At the PET-OMAD-S (machine-learned potential) level, orthorhombic SnSi<sub>5</sub>C<sub>6</sub> (space group C222, orthorhombic) shows a shear modulus (Hill average) of 148.5 GPa, a Young's modulus (Hill average) of 356.7 GPa, a Poisson's ratio (Hill average) of 0.201, a Vickers hardness (empirical estimate) of 22.42 GPa, a longitudinal speed of sound in a polycrystal of 9.824 km/s and a transverse speed of sound in a polycrystal of 6.009 km/s.
At the HSE06 level, cubic intermetallic HfMoCo<sub>4</sub> (space group F-43m, cubic) shows a volume of 12.3 Å³/atom.
At the MS-B86bl level, ZrPd2In (space group Fm-3m) shows a volume of 17.8 Å³/atom.
According to HSE06, cubic intermetallic Mg<sub>2</sub>Y (space group Fd-3m, cubic) (remark: without LO-TO splitting) has a top optical phonon of 334 cm-1.
According to r2SCAN, orthorhombic intermetallic Ca<sub>2</sub>NiPtGa (space group Imm2, orthorhombic) (under 1.5 GPa pressure) has a computed band gap of 0.00 eV.
According to HSE06, orthorhombic scandium gallium nitride Sc<sub>5</sub>Ga<sub>3</sub>N<sub>8</sub> (space group Pmmm, orthorhombic) has a volume of 10.7 Å³/atom.
According to r2SCAN, triclinic Ge<sub>2</sub>Al<sub>3</sub>GaO<sub>8</sub> (space group P1, triclinic) has a static permittivity of 7.8.
At the HSE06 level, monoclinic intermetallic Sc<sub>2</sub>TiPd<sub>3</sub> (space group P2/m, monoclinic) shows a computed band gap of 0.00 eV.